compound & symmetry & case & method & lowest optical phonon at the zone centre (negative if imaginary) [cm⁻¹] \\
\hline
BaCaH$_{2}$O$_{2}$At$_{2}$ & Cm & - & DFT-PBEsol & 29.50 \\
Ta$_{2}$Ti$_{5}$ & I4/mmm & - & DFT-r2SCAN & 66.64 \\
SrCu$_{2}$Te$_{2}$ & P-3m1 & - & DFT-r2SCAN & 40.23 \\
SrLaAg$_{2}$Ga$_{2}$ & P-3m1 & +2.4% axial strain along [11-20] at fixed cross-section & PET-OMAD-S (machine-learned potential) & 66.19 \\